{"compound": "O vacancy with 2 added F atoms near the amorphous ZrO2/amorphous Al2O3 interface", "system": "0.1 Å into the a-Al2O3 from interface 1", "method": "TASK", "remark": "one site in one model; shallow levels aren't counted; a nearby site is lower; a lower state of another sort isn't counted; includes a wider rearrangement of the stack; its depth differs with its charge", "stable charge with the Fermi level at the VBM of amorphous ZrO2 [e]": 2, "stable charge with the Fermi level at the CBM of amorphous ZrO2 [e]": 0.00}